- SnVS2Se2 [P-3m1]: r2SCAN+rVV10 bulk modulus 36 GPa